Simulation summary

Co6Ir in P-3m1; DFT (PBEsol); magnetic moment: 1.38 μB per atom
Al₂CoNb in I4̄m2, No. 119; MACE-MPA-0 (machine-learned potential); volume: 14.7 Å³ per atom
Ru7Pt in Im-3m; LDA (VWN) (remark: doubtful); density of states within about 0.2 eV of the Fermi level: 2.117 states/eV per atom
Ga₄Te₂SeS in Cm, No. 8; DFT-LDA; calculated band gap: 0.43 eV